{"formula": "C₂NTi₆ (100) surface", "sg": "P4₂/mnm, No. 136", "case": "5.0 Å thick film", "xc": "HISS", "calculated band gap [eV]": 0.0}
{"formula": "double perovskite Ca₂NiO₆W", "case": "platinum dopant on a nickel site (Pt_Ni), sublattice concentration 1/4", "xc": "LDA", "remark": "doubtful: the moment doesn't fit the electron count, so bands are partly filled on this k-mesh", "M_tot per cell [μB]": 5.691, "maximum local spin moment [μB]": 1.491}
{"formula": "Cu₃HfTi", "sg": "P4/nmm, No. 129", "xc": "MACE-MPA-0 (machine-learned potential)", "bulk modulus [GPa]": 130}
{"formula": "AlNV₂", "sg": "P6₃/mmc, No. 194", "xc": "r²SCAN+D3(BJ)-ATM", "density of states within about 0.4 eV of the Fermi energy [states/eV per atom]": 0.684}
{"formula": "NiAu2Zn", "sg": "P4mm", "xc": "GGA-PBEsol", "remark": "without LO-TO splitting", "highest optical phonon frequency at Γ [1/cm]": 226}
{"formula": "BaAgZn2", "sg": "R-3m", "xc": "GGA-PBEsol", "bulk modulus [GPa]": 44}
{"formula": "CuRuTa", "sg": "I4mm, No. 107", "xc": "HSE12s", "density of states within about 0.4 eV of the Fermi energy [states/eV per atom]": 0.359}
{"formula": "Co10Ni5Pt", "sg": "Immm", "xc": "EAM (force field)", "modulus of rigidity (Hill average) [GPa]": 66.13, "E_Hill [GPa]": 176.9, "ω_max(Γ) of the simulation cell [1/cm]": 311.5, "mixing energy relative to Co₅Pt₃ and Co₅Ni₃ in the Cmmm structure [meV atom⁻¹]": -7.556, "isotropic Poisson ratio (VRH)": 0.338, "longitudinal sound velocity vl (polycrystalline) [km/s]": 5.198}
{"formula": "AgCl₃Mg", "sg": "R3̄, No. 148", "xc": "HSE", "formation enthalpy [eV atom⁻¹]": -1.4}
{"formula": "Ge₅Si", "sg": "R32, No. 155", "case": "neutral interstitial lithium (Liᵢ), 48-atom supercell, Ge-rich conditions", "xc": "revTPSS", "remark": "doubtful: it includes the strain energy of another functional's geometry", "ΔEf [eV]": 0.0}
{"formula": "Co₄Mn (110) surface", "sg": "I4/m, No. 87", "case": "11.6 Å thick film", "xc": "BEEF-vdW", "density of states within about 0.2 eV of the Fermi energy [states/eV per atom]": 1.157, "spin polarisation near the Fermi level [%]": -63.89, "maximum local spin moment [μB]": 3.247}
{"formula": "As₂Ga₇InP₆", "sg": "Cm, No. 8", "xc": "rVV10", "remark": "doubtful: it includes the strain energy of another functional's geometry", "formation enthalpy [eV atom⁻¹]": -0.3}
{"formula": "GeSi₂", "sg": "Fmmm, No. 69", "xc": "HSE", "calculated largest Eg near the Fermi energy [eV]": 0.618, "calculated energy of the lowest unoccupied state relative to the highest occupied state [eV]": 0.618}
{"formula": "BiIn₂Sb₃Te₉", "sg": "Cm, No. 8", "xc": "rVV10", "density of states within about 0.4 eV of the Fermi energy [states/eV per atom]": 0.314}
{"formula": "K₂Na₂SSe", "sg": "P4mm, No. 99", "case": "neutral potassium self-interstitial (Kᵢ), 24-atom supercell, referenced to the pure elements", "xc": "r²SCAN+D4", "ΔEf [eV]": 2.2}
{"formula": "BiLa₃Se₂ (101̄0) surface", "sg": "P3̄m1, No. 164", "case": "15.2 Å thick film", "xc": "r²SCAN", "E_vac − EF [eV]": 2.9}
{"formula": "GeSi₅Sn₄", "sg": "I4̄m2, No. 119", "case": "neutral silicon vacancy (V_Si) (site 1 of 3), cell size N_atoms = 30", "xc": "r²SCAN", "average nearest-neighbor outward relaxation at the defect site [Å]": -0.254, "maximum host-atom displacement [Å]": 0.266}
{"formula": "cubic perovskite O₃SiSr", "case": "gold dopant on a silicon site (Au_Si), sublattice concentration 1/8", "xc": "r²SCAN", "M_tot per cell [μB]": 1, "maximum local spin moment [μB]": 0.547}
{"formula": "ZrTi2Mn", "sg": "P4/mmm", "case": "(110) surface, 6.4 Å film", "xc": "HSE", "calculated band gap [eV]": 0.0}
{"formula": "Y2Ir4RhB4", "sg": "Fmmm", "xc": "r²SCAN-L", "remark": "doubtful: it includes the strain energy of another functional's geometry", "formation enthalpy [eV atom⁻¹]": -0.7}
{"formula": "Ti5Ge3", "sg": "P-31m", "case": "In substituting for Ge, 1 in 18", "xc": "LDA", "remark": "doubtful: it includes the strain energy of another functional's geometry", "substitutional energy [eV]": 2.0}
{"formula": "BiSb2Te4", "sg": "R-3m", "case": "sheet, 2 layers", "xc": "r²SCAN+D3(BJ)", "remark": "doubtful: differences from other cells or methods may come from unequal k-meshes, smearings or other settings", "cleavage energy [J/m²]": 0.4}
{"formula": "Al₄CuRu", "sg": "I4/mmm, No. 139", "xc": "r²SCAN", "density of states within about 0.4 eV of the Fermi energy [states/eV per atom]": 0.433}
{"formula": "Zr3ZnN", "sg": "Cmcm", "xc": "r²SCAN", "volume per atom [Å^3/atom]": 17}